- intermetallic Ni3Zn3Sn2 [No. 25], uniaxial strain ∥ [001]: +2%: PBE distance from nickel to the furthest atom in its first coordination sphere 3.317 angstrom, mean transverse normal strain -0.713 %
- Pt3NiSi4 (platinum nickel silicide) [No. 6], biaxially strained by +1% in the (001) plane: PBE distance from nickel to the furthest atom in its first coordination sphere 2.869 angstrom, out-of-plane strain ε⊥ for the (001) orientation -0.981 %
- intermetallic CrFeNi2 [No. 47]: PBE distance from nickel to the furthest atom in its first coordination sphere 2.537 angstrom
- intermetallic YZr2Ni3Al3 [No. 44], biaxially strained by +2.4% in the (001) plane: PBE distance from nickel to the furthest atom in its first coordination sphere 2.836 angstrom, out-of-plane strain ε⊥ for the (001) orientation -2.133 %
- PtNiGeSi [No. 4], uniaxial strain ∥ [100]: -2.25%: PBE distance from nickel to the furthest atom in its first coordination sphere 3.112 angstrom, mean transverse normal strain 1.175 %
- NiPdSi2 [P21], at 8 GPa: PBEsol distance from nickel to the furthest atom in its first coordination sphere 2.757 angstrom, volumetric change -3.958 %
- CoNiGeSi [Pm], -1% biaxial strain in the (001) plane: LDA distance from nickel to the furthest atom in its first coordination sphere 2.776 angstrom, out-of-plane strain ε⊥ for the (001) orientation 1.028 %
- ordered NiGe0.5Si0.5 [No. 26], biaxially strained by -1.5% in the (001) plane: PBEsol distance from nickel to the furthest atom in its first coordination sphere 2.741 angstrom, out-of-plane strain ε⊥ for the (001) orientation 1.838 %
- ordered NiP0.5As0.5 [No. 12], biaxially strained by +1.6% in the (100) plane: PBEsol distance from nickel to the furthest atom in its first coordination sphere 2.681 angstrom, out-of-plane strain ε⊥ for the (100) orientation -1.316 %
- intermetallic PtNi3 [No. 47], uniaxial strain ∥ [010]: +1.6%: PBEsol distance from nickel to the furthest atom in its first coordination sphere 2.669 angstrom, mean transverse normal strain -0.547 %
- Fe3NiB4 (iron nickel boride) [No. 44], biaxially strained by +2.4% in the (010) plane: PBEsol distance from nickel to the furthest atom in its first coordination sphere 2.212 angstrom, out-of-plane strain ε⊥ for the (010) orientation -2.379 %
- PtNiGe2 (platinum nickel germanide) [No. 26], biaxially strained by -1.2% in the (001) plane: PBE distance from nickel to the furthest atom in its first coordination sphere 2.544 angstrom, out-of-plane strain ε⊥ for the (001) orientation 1.463 %
- nickel monosilicide [No. 59], at a pressure of 12 GPa: PBE distance from nickel to the furthest atom in its first coordination sphere 2.617 angstrom, volumetric change -6.094 %
- CoNi3Si8 (cobalt nickel silicide) [No. 65], uniaxial strain ∥ [010]: +1.6%: PBEsol distance from nickel to the furthest atom in its first coordination sphere 2.342 angstrom, mean transverse normal strain -0.566 %
- MnFe2Ni3 [Pmmm], -2.4% biaxial strain in the (100) plane: PBEsol distance from nickel to the furthest atom in its first coordination sphere 2.490 angstrom, out-of-plane strain ε⊥ for the (100) orientation 1.385 %
- Ni5Ge3 (nickel germanide) [No. 15], uniaxial strain ∥ [001]: -2%: PBEsol distance from nickel to the furthest atom in its first coordination sphere 2.887 angstrom, mean transverse normal strain 0.665 %
- Mn2Fe2PdNi3 [Pmmm]: PBE distance from nickel to the furthest atom in its first coordination sphere 2.691 angstrom
- ordered PdNiSi0.5Ge1.5 [No. 6], biaxially strained by -3% in the (001) plane: PBE distance from nickel to the furthest atom in its first coordination sphere 2.936 angstrom, out-of-plane strain ε⊥ for the (001) orientation 3.755 %
- NiCu [Cmmm], at 9 GPa: PBE distance from nickel to the furthest atom in its first coordination sphere 2.896 angstrom, volumetric change -4.623 %
- Ni4GeSi3 [Amm2], +0.75% biaxial strain in the (001) plane: r2SCAN distance from nickel to the furthest atom in its first coordination sphere 2.994 angstrom, out-of-plane strain ε⊥ for the (001) orientation -0.424 %
- Zr2NiZnGe2 (zirconium nickel zinc germanide) [No. 71], biaxially strained by -0.8% in the (010) plane: PBEsol distance from nickel to the furthest atom in its first coordination sphere 2.979 angstrom, out-of-plane strain ε⊥ for the (010) orientation 0.618 %
- FeNiP2Br2 [Pm], at 3 GPa: PBEsol distance from nickel to the furthest atom in its first coordination sphere 2.442 angstrom, volumetric change -3.618 %
- Pt2PdNiSi4 [Pm], +1% uniaxial strain along [001]: PBE distance from nickel to the furthest atom in its first coordination sphere 2.893 angstrom, mean transverse normal strain -0.342 %
- Ni2Ge [Pnma], +0.75% biaxial strain in the (010) plane: PBE distance from nickel to the furthest atom in its first coordination sphere 2.856 angstrom, out-of-plane strain ε⊥ for the (010) orientation -0.796 %
- PdNiGe2 (palladium nickel germanide) [No. 31], uniaxial strain ∥ [001]: -1%: PBE distance from nickel to the furthest atom in its first coordination sphere 2.953 angstrom, mean transverse normal strain 0.351 %
- intermetallic Fe3CoNi8 [No. 10], biaxially strained by +3% in the (010) plane: LDA distance from nickel to the furthest atom in its first coordination sphere 2.528 angstrom, out-of-plane strain ε⊥ for the (010) orientation -3.573 %
- Zr2PtNiSi4 (zirconium platinum nickel silicide) [No. 6], biaxially strained by +2% in the (001) plane: PBE distance from nickel to the furthest atom in its first coordination sphere 2.884 angstrom, out-of-plane strain ε⊥ for the (001) orientation -2.047 %
- Pt2Mo-type VNi2 [No. 71], uniaxial strain ∥ [100]: -2%: r2SCAN distance from nickel to the furthest atom in its first coordination sphere 2.534 angstrom, mean transverse normal strain 0.634 %
- Pt4Pd3NiSi8 (platinum palladium nickel silicide) [No. 6], biaxially strained by +1% in the (001) plane: r2SCAN distance from nickel to the furthest atom in its first coordination sphere 2.918 angstrom, out-of-plane strain ε⊥ for the (001) orientation -0.828 %
- ordered Hf0.5Zr0.5NiSi2 [No. 6], biaxially strained by -3% in the (001) plane: LDA distance from nickel to the furthest atom in its first coordination sphere 2.589 angstrom, out-of-plane strain ε⊥ for the (001) orientation 3.564 %
- Ni3Al4 [C2/m], +1% uniaxial strain along [001]: PBE distance from nickel to the furthest atom in its first coordination sphere 2.520 angstrom, mean transverse normal strain -0.528 %
- RuCoNiSi6 [Imm2], at 16 GPa: PBEsol distance from nickel to the furthest atom in its first coordination sphere 2.289 angstrom, volumetric change -7.052 %